Simulation summary

We ran PBE on Hf3Ti2N5 (space group R-3m) and found that its cell parameter a is 3.148 angstrom and its length of lattice vector c is 38.09 angstrom.
We ran PBEsol on Sn₃PbSe₄ (space group Pm-3m) and found that its average volume per atom is 26.7 Å³/atom.
When a neutral Ga vacancy (site 4 of 4) in Ga2AlN3 (space group P3m1) (48-atom cell, from the pure elements) is calculated with PBEsol, the ΔE_f is 7.41 eV.
When a (0001)-oriented surface of gray antimony (Sb) (7.4 Å thick) is calculated with LDA (remark: doubtful), the density of states within about 0.2 eV of the Fermi energy is 0.098 states/eV per atom.
When N_C (site 3 of 5) in Si₆C₅Ge (space group P1) (sublattice concentration 1/10) is calculated with rVV10 (remark: doubtful: it includes the strain energy of another functional's geometry), the substitution energy is 0.10 eV.
We ran PBE on the ordered Cd₀.₈Hg₀.₂Te(100) surface (space group Imm2) (9.2 Å thick) (remark: doubtful: it includes the strain energy of another functional's geometry) and found that its surface formation energy is 0.17 J m⁻².
We ran PBEsol on G-phase Ti₆Ni₁₆Ge₇ and found that its density of states within about 0.4 eV of the Fermi energy is 0.706 states/eV per atom.
We ran PBEsol on C_N (site 4 of 4) in ordered MgGe₀.₅Si₀.₅N₂ (space group P2₁) (sublattice concentration 1/16) and found that its substitution energy is 4.05 eV.
We ran PBEsol on a two-dimensional (2D) nanosheet of In₅GaTe₆ and found that its formation energy per atom is -0.27 eV atom⁻¹.
We ran HSE06@PBE on the cesium triiodide(001) surface (space group Pnma) (10.1 Å thick) and found that its ionization potential (IP) is 6.55 eV.
We ran r2SCAN+rVV10 on neutral V_Ga (site 1 of 2) in Sc₃InGa₂N₆ (space group P3m1) (48 atoms/cell) (remark: doubtful: the cell isn't fully relaxed) and found that its calculated maximum gap around the Fermi energy is 0.961 eV and its calculated highest occupied to lowest unoccupied eigenvalue gap is 0.000 eV.
When a neutral Te vacancy in MoSeTe (space group P-3m1) (24-atom cell) is calculated with rev-vdW-DF2 (remark: doubtful), the total magnetic moment per cell is 0.120 μ_B and the largest local magnetic moment (spin contribution) is 0.038 μ_B.
When the ordered Cd₀.₅Hg₀.₅S(11-20) surface (space group P3m1) (4.2 Å thick) is calculated with HSE06@PBE, the calculated lowest direct bandgap is 2.734 eV.
When InGaS₃ (space group C2/m) is calculated with PBEsol, the formation energy per atom is -0.63 eV atom⁻¹.
When ordered Hf₀.₂₅Ti₀.₇₅ (space group Imm2) is calculated with PBE, the mean Ti–neighbor distance (12 nearest neighbors) is 2.977 angstrom.
We ran HSE06@PBE on neutral V_Se (site 2 of 4) in ordered In₀.₇₅Ga₀.₂₅Se (space group P3m1) (32 atoms/cell) and found that its calculated maximum gap around the Fermi energy is 0.813 eV and its calculated highest occupied to lowest unoccupied eigenvalue gap is 0.813 eV.